r²SCAN predicts that SrVSbO6 in P-31c has a Vzz(O) of 5.13 ×10²¹ V/m², a quadrupole asymmetry parameter for oxygen of 0.45, an absolute value of eQV_zz/h at the oxygen nucleus of 3.18 MHz and an O NQR frequency ν_NQR (highest line) of 0.919 MHz.